DFT results

Crystal; Symmetry; Method; Result
Hf4GaPbAs6; I-42m; HSE06; density of states within about 0.4 eV of the Fermi energy 0.320 states/eV per atom
Cr3Si-type Nb3Rh; -; PBEsol; "density of states within about 0.4 eV of the Fermi energy 0.911 states/eV per atom; arithmetic mean of the Voigt and Reuss shear moduli 92.76 GPa; VRH-averaged elastic modulus E 244.0 GPa; elastic constant C11 412.4 GPa; elastic constant C12 123.9 GPa; elastic constant C44 68.49 GPa"